Computed values

trigonal Ac$_2$SiI$_2$ (No. 164) by rev-vdW-DF2 → polycrystalline shear modulus in the Voigt-Reuss-Hill approximation 11.64 GPa, Young's modulus E in the Hill approximation 29.67 GPa, elastic tensor component C$_{11}$ 52.15 GPa, elastic tensor component C$_{12}$ 16.73 GPa, elastic tensor component C$_{13}$ 11.48 GPa